Simulation summary

Q: What does HSE06 on r²SCAN+rVV10 geometries give for HfO2 + 3.12 at.% Y + 3.12 at.% Nb (cation basis), orthorhombic Pbca, antipolar (fully relaxed, single Hf30YNbO64 SQS) (remark: not checked against measurements)?
A: The computed bandgap (counting any defect levels) is 4.74 eV.

Task: estimate the HSE06 on r²SCAN+rVV10 geometries result for Ge-substituted Hf0.5Zr0.5O2 with the tetragonal P42/nmc structure and an Ge cation fraction of 6.25% (on a (001) polar-phase template at +1% epitaxial strain, in its own energetically favored orientation, one Hf15Zr15Ge2O64 quasirandom configuration) (remark: not checked against measurements; the tetragonal cell is distorted, and is tetragonal only on average).
Answer: computed bandgap (counting any defect levels) 5.96 eV

Task: estimate the HSE06 on r²SCAN+rVV10 geometries result for polar orthorhombic (Pca21) ZrO2 with Mo on 6.25% of the cation sites and compensating vacancies on 3.12% of the cation sites (stress-free, one quasi-random Zr29Mo2O64 cell, uniform polarization reversal with oxygen crossing the cation planes, through Pbcm).
Answer: computed bandgap (at the transition state) 3.12 eV

Q: What does r2SCAN give for antipolar orthorhombic (Pbca) ZrO2 (clamped to the polar phase's (001) plane at -1% biaxial strain, in its own lowest orientation) (remark: not checked against measurements)?
A: The computed bandgap is 4.36 eV.

Task: estimate the HSE06 on r²SCAN+rVV10 geometries result for Gd-doped layered hexagonal AlN (16.7% of cation sites, layers held flat) (Al40Gd8N48 SQS supercell, one configuration, coherent with wurtzite (0001) at +2% biaxial strain) (remark: this method missed its lab check; 4f levels left out).
Answer: computed bandgap (counting any defect levels) 2.94 eV

Task: estimate the r²SCAN+rVV10 result for magnesium-doped Hf0.5Zr0.5O2 in the polar Pca2_1 phase, Mg on 3.12% of cation sites with compensating V_O on 1.56% of O sites (on a (001) polar-phase template at +2% epitaxial strain, in its own energetically favored orientation, one Zr16Hf15MgO63 quasirandom configuration) (remark: not checked against measurements).
Answer: computed bandgap (counting any defect levels) 4.12 eV

Q: What does optB86b-vdW give for 2L WSe2 (3R, AbA/BcB) (compressed along the stacking direction at 1 GPa, stacking written bottom first, anions in caps) (remark: not checked against measurements)?
A: The computed bandgap is 1.29 eV.

Task: estimate the LDA result for monoclinic P21/c ZrO2 with 9.38% cation-site Ba doping and 4.69% of O sites vacant for charge compensation (fully relaxed, single Zr29Ba3O61 SQS) (remark: not checked against measurements).
Answer: computed bandgap (counting any defect levels) 3.50 eV

Task: estimate the HSE06 on r²SCAN+rVV10 geometries result for polar orthorhombic (Pca21) HfO2 with Be on 3.12% of the cation sites and compensating vacancies on 1.56% of the O sites ((001) film at +2% biaxial strain, one quasi-random Hf31BeO63 cell) (remark: not checked against measurements).
Answer: computed bandgap (counting any defect levels) 5.33 eV

Task: estimate the HSE06 on r²SCAN+rVV10 geometries result for zb-AlN:Zn,Mo with Zn on 12.5% and Mo on 4.17% of cation sites (fully relaxed, single Al40Zn6Mo2N48 SQS) (remark: this method missed its lab check).
Answer: computed bandgap (counting any defect levels) 1.31 eV

Q: What does HSE06 give for tetragonal Sr:HfO2 (space group P42/nmc) with 6.25% Sr on the cation sublattice, 3.12% compensating vacancies on the O sublattice and sequential dopant filling of adjacent cation layers perpendicular to the polar phase's c axis (Hf30Sr2O62 supercell, cell shape and volume relaxed to zero stress) (remark: not checked against measurements; the tetragonal cell is distorted, and is tetragonal only on average)?
A: The computed bandgap (counting any defect levels) is 5.80 eV.

Q: What does HSE06 on r²SCAN+rVV10 geometries give for a single layer of SnS-type SnTe (biaxial strain ε = +1%, relaxation started from a polar configuration) (remark: not checked against measurements)?
A: The computed bandgap is 1.19 eV.

Q: What does r2SCAN give for zinc blende Zn0.67Mg0.33O with uncompensated vacancies on 6.25% of the O sites (stress-free, one quasi-random Zn32Mg16O45 cell) (remark: the same calculation in HSE06 missed its lab check)?
A: The computed bandgap (counting any defect levels) is 1.96 eV.

Q: What does r2SCAN give for ZrO2 in the polar orthorhombic Pca2_1 structure with Ge replacing 6.25% of the cations, the dopants filling adjacent (001) cation planes of the polar phase in turn (Zr30Ge2O64 supercell, cell shape and volume relaxed to zero stress) (remark: not checked against measurements)?
A: The computed bandgap (counting any defect levels) is 4.32 eV.

Q: What does HSE06 give for wurtzite Al0.75Sc0.25N with Ti on 8.33% of the cation sites and C on 8.33% of the anion sites (stress-free, one quasi-random Al32Sc12Ti4C4N44 cell) (remark: this method missed its lab check)?
A: The computed bandgap (counting any defect levels) is 3.48 eV.

Task: estimate the HSE06 on r²SCAN+rVV10 geometries result for the tetragonal (P42/nmc) phase of ZrO2 doped with Gd on 6.25% of cation sites, with 1.56% of the O sites vacant for charge compensation (on a (111) polar-phase template at -2% epitaxial strain, in its own energetically favored orientation, one Zr30Gd2O63 quasirandom configuration) (remark: not checked against measurements; 4f levels left out).
Answer: computed bandgap (counting any defect levels) 5.68 eV

Task: estimate the HSE06 on r²SCAN+rVV10 geometries result for B-doped layered hexagonal Al0.75Sc0.25N (8.33% of cation sites, layers held flat) (Al32Sc12B4N48 SQS supercell, one configuration, coherent with wurtzite (0001) at +1% biaxial strain) (remark: this method missed its lab check).
Answer: computed bandgap (counting any defect levels) 2.90 eV

Q: What does rev-vdW-DF2 give for a 5-layer stack of BN in Ab Ca Ac Ca Ac stacking (registry given bottom first, anions in caps) (remark: not checked against measurements)?
A: The computed bandgap is 4.23 eV.

Q: What does HSE06 give for polar orthorhombic (Pca21) ZrO2 with Co on 3.12% of the cation sites and compensating vacancies on 1.56% of the O sites (stress-free, one quasi-random Zr31CoO63 cell) (remark: not checked against measurements)?
A: The computed bandgap (counting any defect levels) is 4.39 eV.

Task: estimate the HSE06 on r²SCAN+rVV10 geometries result for polar orthorhombic (Pca21) HfO2 ((111) film, +1% biaxial strain, homogeneous switching via Pbcm with O crossing the cation planes).
Answer: computed bandgap (at the transition state) 5.82 eV

Q: What does r²SCAN+rVV10 give for ZrO2 + 6.25 at.% Ga + 6.25 at.% Ta (cation basis), orthorhombic Pbca, antipolar (fully relaxed, single Zr28Ga2Ta2O64 SQS) (remark: not checked against measurements)?
A: The computed bandgap (counting any defect levels) is 4.08 eV.

Q: What does r²SCAN+rVV10 give for the (21-30) 180° domain wall in wurtzite AlP (an IDB* broken by a kink at every 2.5 cells, which steps forward by shifting these kinks along) (remark: not checked against measurements; small changes of the gap are unreliable)?
A: The computed bandgap (of a single domain, on the supercell's k-mesh) is 2.26 eV, the computed bandgap (with the walls, on the supercell's k-mesh) is 2.25 eV, the VBM shift relative to a single domain is 0.01 eV and the CBM relative to the single-domain CBM is 0.01 eV.

Task: estimate the HSE06 on r²SCAN+rVV10 geometries result for Lu-doped layered hexagonal GaN (16.7% of cation sites, layers held flat) (Ga40Lu8N48 SQS supercell, one configuration, coherent with wurtzite (0001) at -2% biaxial strain) (remark: this method missed its lab check).
Answer: computed bandgap (counting any defect levels) 2.97 eV

Q: What does r2SCAN give for Be-doped layered hexagonal ZnO (16.7% of cation sites, layers held flat) (fully relaxed, single Zn40Be8O48 SQS) (remark: the same calculation in HSE06 missed its lab check)?
A: The computed bandgap (counting any defect levels) is 1.97 eV.

Task: estimate the LDA result for Te-substituted Hf0.5Zr0.5O2 with the tetragonal P42/nmc structure and an Te cation fraction of 3.12% (fully relaxed, single Zr16Hf15TeO64 SQS) (remark: not checked against measurements).
Answer: computed bandgap (counting any defect levels) 3.27 eV

Task: estimate the HSE06 on r²SCAN+rVV10 geometries result for ZB GaN:Zn (Zn on 6.25% of cation sites, compensating V_N on 2.08% of N sites) (fully relaxed, single Ga45Zn3N47 SQS) (remark: this method missed its lab check).
Answer: computed bandgap (counting any defect levels) 1.79 eV

Task: estimate the HSE06 result for m-HfO2 (space group P21/c) with substitutional La at 6.25% and Y at 6.25% of cation sites plus charge-compensating vacancies at 3.12% of O sites (fully relaxed, single Hf28La2Y2O62 SQS) (remark: not checked against measurements).
Answer: computed bandgap (counting any defect levels) 5.09 eV

Task: estimate the DD-PBE0 on r²SCAN+rVV10 geometries result for rutile TiO2 ((110) film clamped to the lattice of IrO2, space group Cmm2) (remark: not checked against measurements).
Answer: computed bandgap 3.35 eV

Task: estimate the r²SCAN+rVV10 result for the tetragonal P42/nmc phase of Hf0.5Zr0.5O2 with Y (3.12% of cation sites) and Ga (3.12% of cation sites), charge-balanced by vacancies on 1.56% of the O sublattice (fully relaxed, single Hf15Zr15YGaO63 SQS) (remark: not checked against measurements).
Answer: computed bandgap (counting any defect levels) 4.61 eV

Task: estimate the HSE06 on r²SCAN+rVV10 geometries result for zb-GaN:Mg,Zr with Mg on 4.17% and Zr on 4.17% of cation sites (fully relaxed, single Ga44Mg2Zr2N48 SQS) (remark: this method missed its lab check).
Answer: computed bandgap (counting any defect levels) 2.83 eV

Q: What does HSE06 on r²SCAN+rVV10 geometries give for hexagonal wurtzite AlN with a cation-site Be fraction of 8.33% and an anion-site O fraction of 8.33% (fully relaxed, single Al44Be4N44O4 SQS) (remark: this method missed its lab check)?
A: The computed bandgap (counting any defect levels) is 5.56 eV.

Q: What does r2SCAN give for w-AlN:Y with Y at 16.7% of cation sites, located in every other (0001) cation plane (Al40Y8N48 supercell, cell shape and volume relaxed to zero stress) (remark: the same calculation in HSE06 missed its lab check)?
A: The computed bandgap (counting any defect levels) is 3.54 eV.